According to RPBE//rev-vdW-DF2, CH<sub>3</sub>CH<sub>2</sub>C* → CH<sub>3</sub>CHC* + H* on Ru(0001) has an E<sub>TS</sub> − E<sub>IS</sub>, with the adsorbed reactant as initial state of 0.55 eV. At the r2SCAN level, an O interstitial defect (O<sub>i</sub>) in B3 aluminum arsenide (in the energetically most favorable arrangement on its migration route) (remark: a rival form or path lies close; not checked against measurements) shows a V<sub>rel</sub> (q = -2, E<sub>F</sub> = VBM) of 3.1 Å³ and a relaxation volume (charge state -2, electron reservoir at the CBM) of 9.4 Å³. According to PBEsol on r2SCAN+rVV10 geometries, anatase TiO<sub>2</sub> with 1 Ti replaced by Si in a supercell of 8 formula units (0% biaxially strained (001) film, P-42m structure, axes as in the parent anatase cell, taking a ≤ b) (remark: not checked against measurements) has an average Born effective charge of O along the a axis of -3.04 e, a mean Born charge of oxygen in the b direction of -3.04 e and an avg. O Born effective charge (BEC, cc component) of -2.71 e. At the HSE06 level, a N-vacancy complex (NSi–VSi) in diamond cubic silicon (Fd-3m, no. 227) (charge 0, spin 1/2, about Cs symmetry, nucleus: Si with 4 Si at 2.36 Å, 5.92 Å from the atom with the most spin, mean of 2 alike) (remark: the isotropic part lacks core polarization) shows an A<sub>iso</sub>(²⁹Si) of -11.9 MHz and a b(²⁹Si) (A∥ = a + 2b) of -2.01 MHz. According to HSE06 + Boltzmann transport with a constant relaxation time, L12 Ir<sub>3</sub>Ta (Pm-3m, no. 221) (geometry optimized at the r²SCAN level) (remark: the same calculation in r2SCAN missed its lab check on Hall coefficients for a constant mean free path) has an ordinary low-field Hall coefficient R<sub>H</sub> at 295 K (negative for electrons) of 3.83 ×10⁻¹⁰ m³/C. At the transition-state theory with Eckart tunneling on PW6B95-D3(BJ)//ωB97X-D3(BJ) level, the ligand-exchange reaction Si(CH<sub>3</sub>)<sub>3</sub>(N(CH<sub>3</sub>)<sub>2</sub>) + Zn(C<sub>2</sub>H<sub>5</sub>)<sub>2</sub> → Si(CH<sub>2</sub>CH<sub>3</sub>)(CH<sub>3</sub>)<sub>2</sub>(N(CH<sub>3</sub>)<sub>2</sub>) + Zn(C<sub>2</sub>H<sub>5</sub>)(CH<sub>3</sub>) in the gas phase (remark: not checked against measurements) shows a log10 k at 100 °C (high-pressure limit, k in cm³ molecule⁻¹ s⁻¹) of -38.3, a log10 k at 200 °C (high-pressure limit, k in cm³ molecule⁻¹ s⁻¹) of -34.0, a log10 k at 300 °C (high-pressure limit, k in cm³ molecule⁻¹ s⁻¹) of -31.1 and a log10 k at 400 °C (high-pressure limit, k in cm³ molecule⁻¹ s⁻¹) of -29.0. According to r2SCAN + spin-orbit coupling, Pb<sub>3</sub>Sr<sub>2</sub> (P4/mbm, no. 127) (geometry optimized at the r²SCAN level) has a ballistic conductance per unit area across the (001) plane of 0.216 ×10¹⁵ S/m², a ballistic conductance per unit area across the (100) plane of 0.260 ×10¹⁵ S/m², a ballistic conductance per unit area across the (110) plane of 0.243 ×10¹⁵ S/m², a ballistic conductance per unit area across the (101) plane of 0.266 ×10¹⁵ S/m² and a ballistic conductance per unit area across the (111) plane of 0.270 ×10¹⁵ S/m². According to rev-vdW-DF2, the CH<sub>3</sub>C* → CH<sub>2</sub>C* + H* step on the Si-terminated PtSi(011) slab (axes b < a < c) (remark: this method missed its lab check; the surface itself rearranges) has an E<sub>TS</sub> − E<sub>IS</sub>, with the adsorbed reactant as initial state of 0.90 eV.